First-principles data

lonsdaleite Si, +3% [1-100]/[0001] shear strain by r2SCANh → calculated direct band gap 1.794 eV, E_strained − E_unstrained 3.106 meV atom⁻¹, shear component of the stress tensor 1.651 GPa [lab value: unstrained Si (phase not stated): smallest direct gap = 3.4 eV (4 K)]
Cd4HgSe5 (cadmium mercury selenide) (I-4m2) by DFT-r2SCAN → E_form -0.66 eV atom⁻¹
BaSrHf3S8 (barium strontium hafnium sulfide) (Cm) by MVS → harmonic mean of the directional hole effective masses 1.729 mₑ
AsCdGeP (I2_12_12_1) by M06-SX → calculated band-gap energy 1.20 eV
BiO4P4Sb3 (P1) by r2SCAN+D3(BJ) → harmonic mean of the directional hole effective masses 0.297 mₑ
anhydrite (CaSO4) (Cmcm), +1.6% uniaxial strain along [100], other dimensions held by DFT-PBEsol → calculated direct band gap 6.501 eV
hexagonal Ga2S3 (P6_1) by DFT-r2SCAN (remark: doubtful: two programs disagree under PBEsol) → mean nearest-neighbour distance 2.247 angstrom, shortest Ga–neighbor distance in the first coordination shell 2.202 angstrom
TiNb3S5Se3 (P3m1) by r2SCAN+rVV10 (remark: without LO-TO splitting) → highest Γ-point phonon frequency 398 cm⁻¹
BaMgO6Se2 (R-3) by SevenNet-0+D3(BJ) (machine-learned potential) → elastic tensor component C44 14.29 GPa, ν_VRH 0.319, longitudinal sound velocity v_l (polycrystalline) 4.436 km/s, v_t (polycrystal) 2.287 km/s, Debye temperature from elastic constants 307.8 K
La2HfZrN2O4 (C2) by r2SCAN+D3(BJ) → average volume per atom 13.9 Å3/atom
CsKRb2Li4Te4 (I4mm), +1.5% biaxial strain in the (001) plane by DFT-HSE06 → calculated direct band gap 3.107 eV
CaIr2Al3 intermetallic (P4/mmm) by DFT-PBEsol (remark: without LO-TO splitting) → highest Γ-point phonon frequency 411 cm⁻¹
BrOSr (C2/m), at 6 gigapascals by HSE06+D3 → average volume per atom 19.8 Å3/atom
Rb2NaTa3O9 (rubidium sodium tantalum oxide) (P-3m1) by optB86b-vdW (remark: doubtful) → harmonic mean of the directional hole effective masses 1.502 mₑ
BeZn3Se4 (beryllium zinc selenide) (Pm) by DFT-r2SCAN → calculated band-gap energy 2.39 eV
hexagonal BRh by DFT-PBEsol → lowest zone-center optical phonon frequency (negative if imaginary) 213.6 cm⁻¹
AgO2Rb5Te (P4/mmm) by DFT-PBEsol → static k value 8.1
Co5In3 (Im-3m) by DFT-HSE06 → calculated band-gap energy 0.00 eV
Al2Au2SSe3 (P1) by rMS-RPBEl → conduction-band effective mass 0.28 mₑ
Cd2La3In (P4/mmm) by r2SCAN+rVV10 (remark: doubtful: the average over energy may be far from the value at the Fermi level itself, and can even change the other way) → density of electronic states g(E) within roughly 0.2 eV on either side of the Fermi level 1.185 states/eV per atom
GeRb2Te4Zn (I-42m) by PET-OMAD-S (machine-learned potential) → elastic tensor component C44 9.33 GPa, ν_VRH 0.258, longitudinal sound velocity v_l (polycrystalline) 2.586 km/s, v_t (polycrystal) 1.476 km/s, Debye temperature from elastic constants 152.5 K
bcc Ta, +2% uniaxial strain parallel to [001] by DFT-r2SCAN → density 16.58 g/cm³, mean nearest-neighbour distance 2.867 angstrom, shortest Ta–neighbor distance in the first coordination shell 2.867 angstrom, maximum first-shell Ta–neighbour separation r_max 2.867 angstrom, mean lateral strain ε_lat -0.775 % [lab value: unstrained Ta (Im-3m): density = 16.654 g/cm³ (given as specific gravity)]
Ta3ZrC4 (tantalum zirconium carbide) (Pmmm) by PET-MAD-S 1.6 (machine-learned potential) → lowest zone-center optical phonon frequency (negative if imaginary) 68.07 cm⁻¹
LiSnAs (P63mc) by DFT-r2SCAN → density 4.839 g/cm³, mean nearest-neighbour distance 2.832 angstrom, cell length a 4.957 angstrom, unit-cell parameter c 6.468 angstrom, average nearest-neighbor distance at the 7-coordinate Sn site 3.011 angstrom